Simulation summary

| Crystal | Symmetry | Theory | Remark | Energy of mixing from MgHg4S4Te and MgHg4Se4Te in the I-4m2 structure [meV/atom] |
|---|---|---|---|---|
| Mg2Hg8SeS7Te2 | C2 | PBE0 | doubtful: it includes the strain energy of another functional's geometry | -4.422 |